Computed values

According to rev-vdW-DF2, a two-layer WSSe stack with atomic planes S, W, Se, Se, W, S from bottom to top, under interlayer sliding from AbA BcB into AbA CaC stacking (under a vertical pressure of 1 GPa, sites lettered from the bottom, anions in capitals) (remark: the same calculation in r2SCAN+rVV10 missed its lab check; sensitive to the choice of valence shells) has a shear domain wall width (Frenkel-Kontorova model) of 3.65 nm. According to optB86b-vdW, a parallel bilayer of WSi<sub>2</sub>N<sub>4</sub> sliding from AbBcBbA BcCaCcB to AbBcBbA CaAbAaC stacking (under a vertical pressure of 4 GPa, sites lettered from the bottom, anions in capitals) (remark: the same calculation in r2SCAN+rVV10 missed its lab check) has a shear domain wall width (Frenkel-Kontorova model) of 5.01 nm. According to optB86b-vdW, parallel two-layer GaSe with the top layer sliding from BccB to CaaC over an AbbA bottom layer (at +4% biaxial strain, sites lettered from the bottom, anions in capitals) (remark: the same calculation in r2SCAN+rVV10 missed its lab check; sensitive to the choice of valence shells) has a shear domain wall width (Frenkel-Kontorova model) of 3.62 nm.